gaseous MoOF, name: fluorooxomolybdenum; ωB97M-V without VV10//ωB97X-D3(BJ) (remark: not checked against measurements); α_iso (static, electronic) 7.14 Å³
gaseous MoO2Cl2(NHMe2), name: dichloro(dimethylamine)dioxomolybdenum; ωB97M-V without VV10//ωB97X-D3(BJ) (remark: not checked against measurements); α_iso (static, electronic) 16.3 Å³